compound	space group	system	method	relative change in the (001) interplanar spacing [%]
AuSn<sub>2</sub>	#139	-2.4% (001) biaxial strain	DFT (PBEsol)	2.895
Sr<sub>2</sub>ZrSnO<sub>6</sub>	#87	+1.5% (001) biaxial strain	DFT (r2SCAN)	-0.862
LaGdCuO4	I4mm	-1.5% biaxial strain in the (001) plane	DFT (PBE)	0.874
Ruddlesden-Popper Sr<sub>3</sub>Mo<sub>2</sub>O<sub>7</sub>	-	+1% (001) biaxial strain	DFT (PBE)	-0.754
rutile germanium oxide	#136	+1.6% (001) biaxial strain	DFT (PBE)	-0.901
anatase titania	#141	+3% (001) biaxial strain	DFT (PBEsol)	-3.917
HfO2	P42/nmc	+3% biaxial strain in the (001) plane	DFT (PBEsol)	-1.026
Sc5GaN6	P4/mmm	-2% biaxial strain in the (001) plane	DFT (PBEsol)	1.254
Pb<sub>2</sub>HfTaO<sub>6</sub>	#123	+1% (001) biaxial strain	DFT (PBEsol)	-0.557
Ag3In4	I4/mmm	-1.5% biaxial strain in the (001) plane	DFT (LDA)	1.702
ThPt<sub>2</sub>Si<sub>2</sub>	#129	-3% (001) biaxial strain	DFT (r2SCAN)	3.898
Co3NiSi8	I4/mmm	-1% biaxial strain in the (001) plane	DFT (PBE)	1.259
TlSbO2	P4mm	-2.25% biaxial strain in the (001) plane	PBE+D3(BJ)	2.755
Re2MoO9	P4/mmm	+1.2% biaxial strain in the (001) plane	DFT (PBE)	-0.191
Ta<sub>2</sub>WRu<sub>9</sub>	#123	+1% (001) biaxial strain	DFT (PBEsol)	-1.044
Ba2SrPbO	P4/mmm	+2.4% biaxial strain in the (001) plane	DFT (PBE)	-2.007